DFT results

crystal & symmetry & system & functional & remark & result \\
\hline
La2AgSi3 & #187 & - & PBEsol & - & density of states N(E) averaged over approximately EF ± 0.2 eV 0.622 states/eV per atom; G_Hill 39.42 GPa; aggregate Young's modulus Y (VRH) 102.6 GPa; second-order elastic constant C11 135.6 GPa; second-order elastic constant C12 83.14 GPa; second-order elastic constant C13 56.39 GPa \\
D022 vanadium trialuminide & - & Hf substitutional on Al (site 2 of 2), 1/27 substitution & r2SCAN+SOC & - & density of states N(E) averaged over approximately EF ± 0.4 eV 0.282 states/eV per atom \\
NiSnSb & #166 & In substitutional on Sn, 25% In-doped & r2SCAN & - & density of states N(E) averaged over approximately EF ± 0.4 eV 0.448 states/eV per atom \\
In4GaN5(1 0 0) & #44 & slab thickness = 6.9 Å & LDA & doubtful: it includes the strain energy of another functional's geometry & E_surf 1.73 J/m2 \\
GeCr2VSe6 & #146 & Al substitutional on Ge, 1/4 substitution & PBEsol & - & substitutional energy -1.46 eV \\
Sn2Ge2STe3 & #6 & - & r2SCAN+rVV10 & - & V/N 28.4 Å^3/atom \\
EuPd3(1 1 1) & #221 & slab thickness = 7.1 Å & PBEsol & doubtful & density of states N(E) averaged over approximately EF ± 0.2 eV 2.745 states/eV per atom \\
WPt3Cu2 & P4/mmm & - & PET-OMAD-S (machine-learned potential) & - & E_form -0.21 eV per atom \\
AlB2-type yttrium diboride & - & Pt substitutional on Y, 1/18 substitution & PET-MAD-S 1.6 (machine-learned potential) & - & substitutional energy 2.69 eV \\
CdAl4As4Se(11-20) & #160 & slab thickness = 6.1 Å & HSE06 & - & conduction band minimum below the vacuum level 4.64 eV \\
MgCdSSe & #26 & - & HSE06 & - & computed direct gap Eg,dir 2.822 eV \\
Hf3Ta2S2Se8 & #8 & 2D slab, thickness 1 layer & r2SCAN+D3(BJ) & - & mean nearest-neighbour distance 2.584 Å; distance between the outermost atomic planes 3.395 Å; unit-cell parameter a 3.616 Å; b 31.38 Å \\
Cs3H2F(0 0 1) & #71 & slab thickness = 19.6 Å & HISS+SOC & - & computed energy gap 3.29 eV \\
Hf2TiPt9 & P4/mmm & neutral N interstitial, 24-atom cell & PBEsol & - & density of states N(E) averaged over approximately EF ± 0.4 eV 0.390 states/eV per atom \\
Ba2SrHf2O7 & #139 & neutral Hf monovacancy, relative to the pure elements, supercell of 24 atoms & PBEsol & - & energy of formation 16.47 eV \\
AlN (aluminium nitride) & #225 & Pd substitutional on Al, 1/27 substitution & r2SCAN+rVV10 & - & substitutional energy 6.61 eV \\
Ti2PtNiGe2 & #6 & neutral Pt monovacancy (site 2 of 4), 48-atom host supercell & HISS & - & computed width of the largest electronic gap close to EF 0.586 eV; computed occupied-unoccupied gap 0.586 eV \\
B4P3As & #121 & - & PBEsol+D3(BJ) & - & direction-averaged hole mass mh (harmonic mean) 0.276 m0 \\
ScZrTaO6(1 0 0) & #102 & slab thickness = 9.6 Å & PBEsol & - & conduction band minimum below the vacuum level 4.17 eV \\
HfTi4C5 & #12 & - & r2SCAN & - & E_form -1.03 eV per atom \\
Nb5Te(0 1 0) & #65 & slab thickness = 20.6 Å & r2SCAN & - & E_surf 2.88 J/m2 \\
HfZr2TiSi8 & #38 & W substitutional on Zr, 1/8 substitution & r2SCAN & - & unit-cell parameter a 7.249 Å; b 3.628 Å; c 14.42 Å; mean dopant–neighbour distance over the 10 closest atoms 2.753 Å; ΔV/V (per-atom volumes) -1.186 % \\
PtBi2Se(11-20) & #166 & slab thickness = 5.9 Å & HISS & - & density of states N(E) averaged over approximately EF ± 0.2 eV 0.399 states/eV per atom \\
CrCoB & Fmmm & - & HSE06 & - & density of states N(E) averaged over approximately EF ± 0.4 eV 0.332 states/eV per atom; spin polarisation in the vicinity of the Fermi level -15.90 %; maximum atom-resolved spin moment 1.783 μ_B \\